Calculated properties

Formula, Space group, Method, Remark, E_f [eV per atom]
Ba2CuAgNi2F12, C2, DFT-LDA, doubtful: it includes the strain energy of another functional's geometry, -2.37
Pt3Sn4, C2/m, DFT (PBEsol), -, -0.51